Sr3GaN3 (P63/m), bands: hse06, direction: fastest, kelvin: 300, field: 300, length: 50, alpha: 2.28 by ensemble Monte Carlo (on r2SCAN's valleys corrected by HSE06, with an input set by hand) (remark: with an input chosen by hand) -> mean velocity of electrons over their first 50 nm at 300 kV/cm 2.06 10⁷ cm/s, electron mobility along the field by Monte Carlo 350 cm²/(V s)
Ca3GaN3 (P63/m), bands: r2scan, direction: fastest, kelvin: 300, field: 300, length: 50 by Monte Carlo on r2SCAN's valleys -> mean velocity of electrons over their first 50 nm at 300 kV/cm 1.91 10⁷ cm/s, electron mobility along the field by Monte Carlo 430 cm²/(V s)